DFT results

formula, symmetry, functional, "electrons per atom (filled shells, As 4s)", "band centre from the Fermi level (filled shells, As 4s) [eV]", "electrons per atom (filled shells, As 4p)", "band centre from the Fermi level (filled shells, As 4p) [eV]"
Zr₅Sb₃As, P6₃/mcm, r²SCAN, 1.5, -12.18, 3.6, -4.30